Computed values

1. aluminum molybdenum nitride AlMo4N5 (R3m): DFT (r2SCAN) density 7.87 g cm⁻³, energy above the convex hull of competing phases 175 meV atom⁻¹, cohesive energy per atom 5.59 eV atom⁻¹, N(E_F) 0.32 per eV per atom
2. palladium vanadium selenide PdVSe4 (P-3m1): DFT (r2SCAN) density 6.11 g cm⁻³, energy above the convex hull of competing phases 43 meV atom⁻¹, cohesive energy per atom 3.69 eV atom⁻¹, N(E_F) 0.30 per eV per atom
3. Ti2S3 (titanium(III) sulfide) (P2_1/m): r²SCAN+rVV10 density 3.62 g cm⁻³, cohesive energy per atom 5.46 eV atom⁻¹, N(E_F) 0.327 per eV per atom; vs lab value: Ti2S3 (cubic, Fd-3m): density = 3.584 g/cm³
4. Mg3IrO5 (P-421m): DFT (r2SCAN) density 6.41 g cm⁻³, energy above the convex hull of competing phases 99 meV atom⁻¹, cohesive energy per atom 5.14 eV atom⁻¹, N(E_F) 0.13 per eV per atom
5. L21 Ru2CrSi: DFT (r2SCAN) density 9.23 g cm⁻³, energy above the convex hull of competing phases -189 meV atom⁻¹, cohesive energy per atom 5.71 eV atom⁻¹
6. Co2As2O5 (P-1): r²SCAN+U density 4.76 g cm⁻³
7. LaVF7 (C2/c): r²SCAN+U+rVV10 density 4.38 g cm⁻³, energy above the convex hull of competing phases 21 meV atom⁻¹
8. CaSeO4 (calcium selenate) (Cmce): DFT (r2SCAN) density 3.67 g cm⁻³, energy above the convex hull of competing phases -112 meV atom⁻¹, cohesive energy per atom 4.48 eV atom⁻¹; vs lab value: CaSeO4 (tetragonal, I41/a): density = 3.93 g/cm³
9. Zn2FeScO5 (Pmc21): r²SCAN+U density 4.96 g cm⁻³, energy above the convex hull of competing phases 15 meV atom⁻¹
10. Fe-Co-Ir compound FeCoIr2 (P4mm): DFT (r2SCAN) density 16.02 g cm⁻³, cohesive energy per atom 5.92 eV atom⁻¹, N(E_F) 0.679 per eV per atom
11. CdZn3Si4As8 (P-4): hybrid DFT (HSE06) density 4.76 g cm⁻³, energy above the convex hull of competing phases 9 meV atom⁻¹
12. Ga-Bi compound Ga3Bi5 (C2/m), without spin polarization: r²SCAN+rVV10 density 8.88 g cm⁻³, cohesive energy per atom 2.72 eV atom⁻¹, N(E_F) 0.116 per eV per atom
13. CdSb2 (Pna21), no spin: r²SCAN+rVV10 density 5.58 g cm⁻³, cohesive energy per atom 2.32 eV atom⁻¹
14. Ba2Sr3O5 (R-3m): DFT (r2SCAN) density 5.56 g cm⁻³, energy above the convex hull of competing phases 13 meV atom⁻¹, cohesive energy per atom 5.24 eV atom⁻¹
15. ScGaTe2Se (Pnma): r²SCAN+rVV10 density 4.84 g cm⁻³, energy above the convex hull of competing phases 83 meV atom⁻¹, cohesive energy per atom 4.00 eV atom⁻¹
16. lanthanum rhodium carbide La2Rh3C2 (P1): DFT (r2SCAN) density 8.62 g cm⁻³, energy above the convex hull of competing phases 56 meV atom⁻¹, cohesive energy per atom 6.15 eV atom⁻¹, N(E_F) 0.27 per eV per atom
17. AlVO4 (aluminum vanadate) (Cmcm): DFT (r2SCAN) density 3.65 g cm⁻³, energy above the convex hull of competing phases 21 meV atom⁻¹, cohesive energy per atom 6.11 eV atom⁻¹
18. beryllium platinum selenide BePtSe3 (P3m1): r²SCAN+rVV10 density 7.43 g cm⁻³, energy above the convex hull of competing phases 15 meV atom⁻¹, cohesive energy per atom 4.25 eV atom⁻¹, N(E_F) 0.08 per eV per atom
19. CrVF7 (P-1): r²SCAN+U+rVV10 density 3.72 g cm⁻³, energy above the convex hull of competing phases 6 meV atom⁻¹
20. SrGa2Se4 (I422): r²SCAN+rVV10 density 4.88 g cm⁻³, energy above the convex hull of competing phases 20 meV atom⁻¹, cohesive energy per atom 3.90 eV atom⁻¹
21. barium bismuth tin fluoride BaBiSnF7 (P-1): DFT (r2SCAN) density 6.19 g cm⁻³, energy above the convex hull of competing phases 4 meV atom⁻¹, cohesive energy per atom 4.42 eV atom⁻¹
22. magnesium tungsten phosphide Mg3WP4 (C2/c): r²SCAN+rVV10 density 4.52 g cm⁻³, energy above the convex hull of competing phases 298 meV atom⁻¹, cohesive energy per atom 3.87 eV atom⁻¹, N(E_F) 0.11 per eV per atom
23. V-Zn-Sn compound V6ZnSn (Amm2): DFT (r2SCAN) density 7.00 g cm⁻³, cohesive energy per atom 4.14 eV atom⁻¹
24. cobalt nickel boride Co2Ni4B (P2_1/c): DFT (r2SCAN) density 8.76 g cm⁻³, energy above the convex hull of competing phases 48 meV atom⁻¹, cohesive energy per atom 4.99 eV atom⁻¹, N(E_F) 0.77 per eV per atom
25. iron indium silicide FeIn2Si (P2_1/m): DFT (r2SCAN) density 7.03 g cm⁻³, cohesive energy per atom 3.63 eV atom⁻¹, N(E_F) 0.31 per eV per atom
26. indium gallium telluride InGaTe2 (I4/mcm): DFT (LDA) density 6.64 g cm⁻³, energy above the convex hull of competing phases 43 meV atom⁻¹, N(E_F) 0.11 per eV per atom
27. barium magnesium oxide Ba2MgO3 (C2/c): DFT (r2SCAN) density 5.43 g cm⁻³, energy above the convex hull of competing phases 31 meV atom⁻¹, cohesive energy per atom 5.18 eV atom⁻¹
28. cobalt nickel boride Co13Ni10B6 (Fm-3m): DFT-PBEsol density 8.63 g cm⁻³, energy above the convex hull of competing phases 48 meV atom⁻¹, N(E_F) 1.00 per eV per atom
29. Cs4NaPbNS3 (P-1): DFT (r2SCAN) density 3.96 g cm⁻³, energy above the convex hull of competing phases 37 meV atom⁻¹, cohesive energy per atom 3.03 eV atom⁻¹
30. lanthanum boride La7B (P2/m): DFT (r2SCAN) density 5.97 g cm⁻³, cohesive energy per atom 4.31 eV atom⁻¹, N(E_F) 0.87 per eV per atom
31. platinum tin iridium sulfide PtSnIrS5 (P-1): r²SCAN+rVV10 density 6.65 g cm⁻³, cohesive energy per atom 4.51 eV atom⁻¹
32. indium titanium nitride In3Ti2N5 (R3m): DFT (r2SCAN) density 6.03 g cm⁻³, energy above the convex hull of competing phases 77 meV atom⁻¹, cohesive energy per atom 4.82 eV atom⁻¹, N(E_F) 0.22 per eV per atom